Computed values

N on O's site near the interface of amorphous Al2O3 on amorphous InGaZnO4, 1.8 Å into the amorphous InGaZnO4 from interface 2, at a site bonded to 2 In + 2 Zn; HSE06 (remark: one site in one model; shallow levels aren't counted; includes a wider rearrangement of the stack; a more oxidized form may be more stable); thermodynamically stable charge state with EF at the valence band maximum of amorphous InGaZnO4 5 e; stable charge q with the Fermi energy at the amorphous InGaZnO4 conduction-band edge -1 e
indium substituting for silicon near the interface of amorphous SiO2 on amorphous InGaZnO4, model 2, 0.3 Å deep in the a-SiO2 layer measured from interface 1, bonded to 4 O; HISS (remark: one site in one model; shallow levels aren't counted; includes a wider rearrangement of the stack); thermodynamically stable charge state with EF at the valence band maximum of amorphous InGaZnO4 1 e; stable charge q with the Fermi energy at the amorphous InGaZnO4 conduction-band edge -1 e
O_i near the a-HfO2/a-InGaZnO4 interface, 0.8 Å into the amorphous HfO2 layer from interface #2, charge-0 geometry bonded to 1 Hf + 1 In + 1 O, charge--2 geometry bonded to 3 Hf + 1 In; r²SCAN (remark: one site in one model; shallow levels aren't counted); thermodynamically stable charge state with EF at the valence band maximum of amorphous InGaZnO4 0.00 e; stable charge q with the Fermi energy at the amorphous InGaZnO4 conduction-band edge -2 e